{"compound": "F-43m YNiSb(110) on R-3c LaAlO3(10-14)", "method": "r2SCAN+rVV10 with HSE06 band edges", "band offset VBM(YNiSb) − VBM(LaAlO3) [eV]": 4.28, "band offset CBM(YNiSb) − CBM(LaAlO3) [eV]": -0.566}
{"compound": "AlSb/InAs on AlSb(110)", "method": "HSE06 + SOC", "band offset CBM(InAs) − CBM(AlSb) [eV]": -1.55, "band offset VBM(AlSb) − VBM(InAs) [eV]": 0.145, "theoretical band gap of AlSb [eV]": 1.54, "theoretical band gap of InAs [eV]": 0.135, "experiment": "the interface of AlSb with InAs: conduction band offset = 1.35 eV (in size), valence band offset = 0.18 eV (in size, film, strained InAs grown on AlSb, X-ray photoemission spectroscopy)"}
{"compound": "PtS(100) (P42/mmc)/SrZnO2(101) (Pnma)", "method": "r2SCAN+rVV10", "work of interfacial separation [J m⁻²]": 1.85, "minimum interfacial distance [Å]": 2.14, "dipole potential step across the interface [eV]": 1.84}
{"compound": "Au(111) (Fm-3m)/C(111) (Fd-3m)", "method": "r2SCAN+rVV10", "minimum interfacial distance [Å]": 2.24, "dipole potential step across the interface [eV]": 0.137}
{"compound": "ZrSiS(001) (P4/nmm)/Ni2Si(001) (Pnma), coincidence cell 2", "method": "r2SCAN+rVV10", "work of interfacial separation [J m⁻²]": 1.35, "minimum interfacial distance [Å]": 2.15, "ΔΦ (ZrSiS relative to Ni2Si) [eV]": 0.0715}
{"compound": "BiF3(100) (Pnma)/InP(111)A (F-43m), coincidence cell 2", "method": "r2SCAN+rVV10", "work of interfacial separation [J m⁻²]": 0.844, "minimum interfacial distance [Å]": 2.15, "dipole potential step across the interface [eV]": 0.230}
{"compound": "Mg(0001) (P63/mmc)/Ba2HfS4(001) (I4/mmm)", "method": "r2SCAN+rVV10", "remark": "this method failed a lab check: work of separation", "work of interfacial separation [J m⁻²]": 0.596}
{"compound": "Fd-3m ZrMo2(110) on P6/mmm MgB2(0001), fit 3", "method": "r2SCAN+rVV10", "work of interfacial separation [J m⁻²]": 5.59, "minimum interfacial distance [Å]": 2.12, "ΔΦ (ZrMo2 relative to MgB2) [eV]": -1.83}
{"compound": "P63/mmc MgMoN2(0001) on Pnma SrCaSi(101), fit 2", "method": "r2SCAN+rVV10", "work of interfacial separation [J m⁻²]": 1.87, "minimum interfacial distance [Å]": 2.41, "dipole potential step across the interface [eV]": -0.0673}
{"compound": "WS2/GeH van der Waals heterostructure", "method": "r2SCAN+rVV10 with HSE06 band edges", "remark": "this method failed a lab check: barrier for holes", "band offset VBM(GeH) − VBM(WS2) [eV]": 0.748}
{"compound": "In2Si2O7 (indium disilicate)", "space_group": "P21/c, monoclinic", "method": "DFT-r2SCAN", "net magnetic moment μ [μB per atom]": 0.0}
{"compound": "InGaO3(10-10) (P63/mmc)/KHoS2(0001) (R-3m)", "method": "r2SCAN+rVV10", "work of interfacial separation [J m⁻²]": 0.325, "minimum interfacial distance [Å]": 2.85, "dipole potential step across the interface [eV]": 2.27}
{"compound": "Mg2Ge(111) (Fm-3m)/Sb2Te3(0001) (R-3m) junction", "method": "r2SCAN+rVV10 with HSE06 band edges", "band offset VBM(Mg2Ge) − VBM(Sb2Te3) [eV]": 0.654, "band offset CBM(Mg2Ge) − CBM(Sb2Te3) [eV]": 0.864}
{"compound": "solid solution of copper in nickel at a temperature of 600 K", "method": "DFT-r2SCAN", "segregation free energy at grain boundaries (ΔF_seg) [eV]": -0.135, "minimum segregation energy [eV]": -0.176, "volume change per dissolved impurity atom [Å3]": 0.826}
{"compound": "Ta3Nb on HfO2", "method": "DFT-r2SCAN", "remark": "a learned potential made the glass", "work function of the separated electrode [eV]": 3.85, "W_sep (unrelaxed) [J m⁻²]": 3.42}
{"compound": "ScAl3C3(0001) (P63/mmc)/ZnO(0001)A (P63mc) junction", "method": "r2SCAN+rVV10 with HSE06 band edges", "band offset VBM(ScAl3C3) − VBM(ZnO) [eV]": 2.42, "band offset CBM(ScAl3C3) − CBM(ZnO) [eV]": 0.627}
{"compound": "Nb(110) on HfO2(101) (tetragonal zirconia structure)", "method": "r2SCAN+rVV10", "remark": "this method failed a lab check: a work of adhesion's change between two substrates", "work of separation (WoS) [J m⁻²]": 2.03, "W_adh (upper limit 2 × metal surface energy) [J m⁻²]": 2.03, "equilibrium contact angle [deg]": 100}
{"compound": "RbI(110) (Fm-3m)/Al2O3(01-12) (R-3c), coincidence cell 2", "method": "r2SCAN+rVV10", "work of interfacial separation [J m⁻²]": 0.321, "minimum interfacial distance [Å]": 2.91, "dipole potential step across the interface [eV]": -0.805}
{"compound": "ZrO2(100) (P42/nmc)/Te2O5(001) (P21)", "method": "r2SCAN+rVV10", "work of interfacial separation [J m⁻²]": 0.951, "minimum interfacial distance [Å]": 2.10, "dipole potential step across the interface [eV]": -0.194}
{"compound": "Pbam Bi2Al4O9(001) on Fm-3m SrO(100)", "method": "r2SCAN+rVV10", "work of interfacial separation [J m⁻²]": 0.514, "minimum interfacial distance [Å]": 2.32, "dipole potential step across the interface [eV]": 1.10}
{"compound": "ZrSi on ZrO2", "method": "DFT-r2SCAN", "remark": "a learned potential made the glass", "work function of the separated electrode [eV]": 3.46, "W_sep (unrelaxed) [J m⁻²]": 2.58}
{"compound": "Mo2B(001) (I4/mcm)/YScO3(001) (Pnma) stack, coincidence cell 2", "method": "r2SCAN+rVV10 with HSE06 band edges", "remark": "this method failed a lab check: a barrier's change between two metals on one substrate", "n-type Schottky barrier [eV]": 2.15, "p-type Schottky barrier [eV]": 4.15}
{"compound": "TiSi(001) (Pnma)/TiO2(110) (P42/mnm)", "method": "r2SCAN+rVV10", "remark": "this method failed a lab check: work of separation", "work of interfacial separation [J m⁻²]": 1.47}
{"compound": "NbN(100) (Fm-3m)/SiS2(010) (Ibam) stack", "method": "r2SCAN+rVV10 with HSE06 band edges", "remark": "this method failed a lab check: a barrier's change between two metals on one substrate", "n-type Schottky barrier [eV]": 0.402, "p-type Schottky barrier [eV]": 3.47}